Simulation summary

Si3N4 on the polar planes of Al0.25Ga0.75N, N atom (bonded to 1 N at 1.51 Å and 2 Si at 1.80 to 1.90 Å; 3.1 Å from the defect's centre; 2.2 Å into the amorphous Si3N4 from the interface at the N face (000-1) of Al0.25Ga0.75N) at an N dangling bond (backed by two Ga and one Al) (charge +1; 0.6 Å into the Al0.25Ga0.75N from the interface at the N face (000-1) of Al0.25Ga0.75N) in a stack | hybrid DFT (HSE06) (remark: one small model of the interface; the defect has rebonded away from its first site) | q_N (IAO, ground state): -0.72 e